Simulation summary

Q: What does r²SCAN with spin–orbit coupling give for p-type conduction in C$_{12}$H$_{6}$Li$_{2}$O$_{4}$ (P2$_{1}$/c)?
A: The Seebeck coefficient at 900 K (doping 1e+18 per cm³) is 766 μV/K, the Seebeck coefficient at 900 K (doping 1e+19 per cm³) is 568 μV/K, the Seebeck coefficient at 900 K (doping 1e+20 per cm³) is 369 μV/K and the Seebeck coefficient at 900 K (doping 1e+21 per cm³) is 163 μV/K.

Task: estimate the HSE06 with spin–orbit coupling result for n-type conduction in Sr$_{6}$CdSn(BO$_{3}$)$_{6}$ (R-3).
Answer: Seebeck coefficient at 900 K (doping 1e+18 per cm³) -564 μV/K, Seebeck coefficient at 900 K (doping 1e+19 per cm³) -366 μV/K and Seebeck coefficient at 900 K (doping 1e+20 per cm³) -180 μV/K

Q: What does r²SCAN with spin–orbit coupling give for n-type conduction in BaSrGaGeN (P2$_{1}$/m) (remark: The undoped crystal's own electrons and holes change the coefficient by 10 μV/K or more up to 10¹⁹ per cm³ at 300 K, up to 10²⁰ at 600 K and up to 10²⁰ at 900 K, and the second set's often at heavier doping and lower temperature too. Those values, of which some even have their sign reversed, hang on the gap, and on giving electrons and holes the same relaxation time. r2SCAN usually makes a gap too narrow. HSE06 gives these bands a gap of 0.37 eV)?
A: The Seebeck coefficient at 900 K (doping 1e+18 per cm³) is 70 μV/K, the Seebeck coefficient at 900 K (doping 1e+19 per cm³) is 56 μV/K, the Seebeck coefficient at 900 K (doping 1e+20 per cm³) is -76 μV/K and the Seebeck coefficient at 900 K (doping 1e+21 per cm³) is -82 μV/K.

Q: What does r²SCAN with spin–orbit coupling give for p-type conduction in SrGa$_{2}$O$_{4}$ (P2$_{1}$/c) (remark: The holes are so heavy that they may hop rather than move in bands, which the calculation assumes)?
A: The Seebeck coefficient at 900 K (doping 1e+18 per cm³) is 768 μV/K, the Seebeck coefficient at 900 K (doping 1e+19 per cm³) is 569 μV/K, the Seebeck coefficient at 900 K (doping 1e+20 per cm³) is 370 μV/K and the Seebeck coefficient at 900 K (doping 1e+21 per cm³) is 167 μV/K.

Task: estimate the r²SCAN with spin–orbit coupling result for p-type conduction in Li$_{4}$NH (I4$_{1}$/a).
Answer: Seebeck coefficient at 900 K (doping 1e+18 per cm³) 856 μV/K, Seebeck coefficient at 900 K (doping 1e+19 per cm³) 658 μV/K, Seebeck coefficient at 900 K (doping 1e+20 per cm³) 460 μV/K and Seebeck coefficient at 900 K (doping 1e+21 per cm³) 262 μV/K

Task: estimate the r²SCAN with spin–orbit coupling result for n-type conduction in Ag$_{2}$O$_{3}$ (Fdd2) (remark: The undoped crystal's own electrons and holes change the coefficient by 10 μV/K or more up to 10¹⁸ per cm³ at 600 K and up to 10¹⁹ at 900 K, and the second set's often at heavier doping and lower temperature too. Those values hang on the gap, and on giving electrons and holes the same relaxation time. r2SCAN usually makes a gap too narrow. HSE06 gives these bands a gap of 1.71 eV).
Answer: Seebeck coefficient at 900 K (doping 1e+18 per cm³) -362 μV/K, Seebeck coefficient at 900 K (doping 1e+19 per cm³) -393 μV/K, Seebeck coefficient at 900 K (doping 1e+20 per cm³) -329 μV/K and Seebeck coefficient at 900 K (doping 1e+21 per cm³) -149 μV/K

Q: What does HSE06 with spin–orbit coupling give for p-type conduction in TlPt$_{2}$Se$_{3}$ (P-3m1)?
A: The Seebeck coefficient at 900 K (doping 1e+18 per cm³) is 425 μV/K, the Seebeck coefficient at 900 K (doping 1e+19 per cm³) is 451 μV/K, the Seebeck coefficient at 900 K (doping 1e+20 per cm³) is 266 μV/K and the Seebeck coefficient at 900 K (doping 1e+21 per cm³) is 99 μV/K.

Q: What does r²SCAN with spin–orbit coupling give for p-type conduction in TlZrF$_{5}$ (P2$_{1}$/c)?
A: The Seebeck coefficient at 900 K (doping 1e+18 per cm³) is 759 μV/K, the Seebeck coefficient at 900 K (doping 1e+19 per cm³) is 561 μV/K, the Seebeck coefficient at 900 K (doping 1e+20 per cm³) is 363 μV/K and the Seebeck coefficient at 900 K (doping 1e+21 per cm³) is 172 μV/K.

Q: What does HSE06 with spin–orbit coupling give for holes in Ba3Zr2S7 (I4/mmm)?
A: The Seebeck coefficient at 900 K (doping 1e+18 per cm³) is 714 μV/K, the Seebeck coefficient at 900 K (doping 1e+19 per cm³) is 565 μV/K, the Seebeck coefficient at 900 K (doping 1e+20 per cm³) is 370 μV/K and the Seebeck coefficient at 900 K (doping 1e+21 per cm³) is 191 μV/K.

Task: estimate the r²SCAN with spin–orbit coupling result for n-type conduction in NdTeCl (P4/nmm) (remark: The undoped crystal's own electrons and holes change the coefficient by 10 μV/K or more up to 10¹⁸ per cm³ at 600 K and up to 10¹⁹ at 900 K, and the second set's often at heavier doping and lower temperature too. Those values hang on the gap, and on giving electrons and holes the same relaxation time. r2SCAN usually makes a gap too narrow. In the DFT code and without spin-orbit coupling, HSE06 gives these bands a gap of 1.00 eV).
Answer: Seebeck coefficient at 900 K (doping 1e+18 per cm³) -101 μV/K, Seebeck coefficient at 900 K (doping 1e+19 per cm³) -274 μV/K and Seebeck coefficient at 900 K (doping 1e+20 per cm³) -146 μV/K

Q: What does r²SCAN with spin–orbit coupling give for n-type conduction in BiZnO$_{2}$F (P4mm)?
A: The Seebeck coefficient at 900 K (doping 1e+18 per cm³) is -539 μV/K, the Seebeck coefficient at 900 K (doping 1e+19 per cm³) is -343 μV/K and the Seebeck coefficient at 900 K (doping 1e+20 per cm³) is -157 μV/K.

Q: What does HSE06 with spin–orbit coupling give for holes in BaMg2Si2 (I4/mmm)?
A: The Seebeck coefficient at 900 K (doping 1e+18 per cm³) is 4 μV/K, the Seebeck coefficient at 900 K (doping 1e+19 per cm³) is 5 μV/K, the Seebeck coefficient at 900 K (doping 1e+20 per cm³) is 9 μV/K and the Seebeck coefficient at 900 K (doping 1e+21 per cm³) is 34 μV/K.

Task: estimate the HSE06 with spin–orbit coupling result for n-type conduction in AgMgInF$_{6}$ (P4$_{2}$nm).
Answer: Seebeck coefficient at 900 K (doping 1e+18 per cm³) -554 μV/K, Seebeck coefficient at 900 K (doping 1e+19 per cm³) -357 μV/K and Seebeck coefficient at 900 K (doping 1e+20 per cm³) -172 μV/K

Q: What does r²SCAN with spin–orbit coupling give for n-type conduction in Ba$_{2}$SrHf$_{2}$O$_{7}$ (I4/mmm)?
A: The Seebeck coefficient at 900 K (doping 1e+18 per cm³) is -713 μV/K, the Seebeck coefficient at 900 K (doping 1e+19 per cm³) is -514 μV/K, the Seebeck coefficient at 900 K (doping 1e+20 per cm³) is -317 μV/K and the Seebeck coefficient at 900 K (doping 1e+21 per cm³) is -122 μV/K.

Q: What does r²SCAN with spin–orbit coupling give for holes in CdZn4Te5 (P3m1)?
A: The Seebeck coefficient at 900 K (doping 1e+18 per cm³) is 509 μV/K, the Seebeck coefficient at 900 K (doping 1e+19 per cm³) is 316 μV/K and the Seebeck coefficient at 900 K (doping 1e+20 per cm³) is 164 μV/K.

Q: What does HSE06 with spin–orbit coupling give for n-type conduction in AgCuS (Cmcm)?
A: The Seebeck coefficient at 900 K (doping 1e+18 per cm³) is -656 μV/K, the Seebeck coefficient at 900 K (doping 1e+19 per cm³) is -481 μV/K, the Seebeck coefficient at 900 K (doping 1e+20 per cm³) is -293 μV/K and the Seebeck coefficient at 900 K (doping 1e+21 per cm³) is -124 μV/K.

Q: What does HSE06 with spin–orbit coupling give for holes in Ba2Ca2BiAsO (I4mm)?
A: The Seebeck coefficient at 900 K (doping 1e+18 per cm³) is 63 μV/K, the Seebeck coefficient at 900 K (doping 1e+19 per cm³) is 268 μV/K and the Seebeck coefficient at 900 K (doping 1e+20 per cm³) is 135 μV/K.

Q: What does r²SCAN with spin–orbit coupling give for holes in LiGaRh4O8 (F-43m) (remark: The undoped crystal's own electrons and holes change the coefficient by 10 μV/K or more up to 10¹⁹ per cm³ at 900 K, and the second set's often at heavier doping and lower temperature too. Those values, of which some even have their sign reversed, hang on the gap, and on giving electrons and holes the same relaxation time. r2SCAN usually makes a gap too narrow. HSE06 gives these bands a gap of 2.67 eV; The holes are so heavy that they may hop rather than move in bands, which the calculation assumes)?
A: The Seebeck coefficient at 900 K (doping 1e+18 per cm³) is -471 μV/K, the Seebeck coefficient at 900 K (doping 1e+19 per cm³) is 609 μV/K, the Seebeck coefficient at 900 K (doping 1e+20 per cm³) is 503 μV/K and the Seebeck coefficient at 900 K (doping 1e+21 per cm³) is 306 μV/K.

Task: estimate the HSE06 with spin–orbit coupling result for n-type conduction in SrSi$_{7}$N$_{10}$ (Pc).
Answer: Seebeck coefficient at 900 K (doping 1e+18 per cm³) -548 μV/K, Seebeck coefficient at 900 K (doping 1e+19 per cm³) -352 μV/K, Seebeck coefficient at 900 K (doping 1e+20 per cm³) -172 μV/K and Seebeck coefficient at 900 K (doping 1e+21 per cm³) -70 μV/K

Q: What does r²SCAN with spin–orbit coupling give for electrons in Ca3AsN (Pnma)?
A: The Seebeck coefficient at 900 K (doping 1e+18 per cm³) is -605 μV/K, the Seebeck coefficient at 900 K (doping 1e+19 per cm³) is -409 μV/K, the Seebeck coefficient at 900 K (doping 1e+20 per cm³) is -221 μV/K and the Seebeck coefficient at 900 K (doping 1e+21 per cm³) is -77 μV/K.

Q: What does r²SCAN with spin–orbit coupling give for p-type conduction in rhombohedral CdSnO$_{3}$?
A: The Seebeck coefficient at 900 K (doping 1e+18 per cm³) is 915 μV/K, the Seebeck coefficient at 900 K (doping 1e+19 per cm³) is 717 μV/K, the Seebeck coefficient at 900 K (doping 1e+20 per cm³) is 519 μV/K and the Seebeck coefficient at 900 K (doping 1e+21 per cm³) is 321 μV/K.

Q: What does r²SCAN with spin–orbit coupling give for holes in Ag6CrSiO8 (I41/amd) (remark: The undoped crystal's own electrons and holes change the coefficient by 10 μV/K or more up to 10²⁰ per cm³ at 300 K, up to 10²⁰ at 600 K and up to 10²¹ at 900 K, and the second set's often at heavier doping and lower temperature too. Those values, of which some even have their sign reversed, hang on the gap, and on giving electrons and holes the same relaxation time. r2SCAN can close a real gap. HSE06 gives these bands a gap of 0.68 eV)?
A: The Seebeck coefficient at 900 K (doping 1e+18 per cm³) is -64 μV/K, the Seebeck coefficient at 900 K (doping 1e+19 per cm³) is -63 μV/K, the Seebeck coefficient at 900 K (doping 1e+20 per cm³) is -43 μV/K and the Seebeck coefficient at 900 K (doping 1e+21 per cm³) is 47 μV/K.

Task: estimate the HSE06 with spin–orbit coupling result for n-type conduction in SrAl$_{2}$O$_{4}$ (C2).
Answer: Seebeck coefficient at 900 K (doping 1e+18 per cm³) -529 μV/K, Seebeck coefficient at 900 K (doping 1e+19 per cm³) -332 μV/K and Seebeck coefficient at 900 K (doping 1e+20 per cm³) -152 μV/K

Q: What does HSE06 with spin–orbit coupling give for n-type conduction in C$_{3}$H$_{5}$LiO$_{2}$ (P2$_{1}$/c)?
A: The Seebeck coefficient at 900 K (doping 1e+18 per cm³) is -768 μV/K, the Seebeck coefficient at 900 K (doping 1e+19 per cm³) is -569 μV/K, the Seebeck coefficient at 900 K (doping 1e+20 per cm³) is -372 μV/K and the Seebeck coefficient at 900 K (doping 1e+21 per cm³) is -181 μV/K.